Calculated properties

r²SCAN gives radium lutetium copper selenide (RaLuCuSe3) (C2/m, monoclinic) a mass fraction released as Se in the first step of 5.6 %.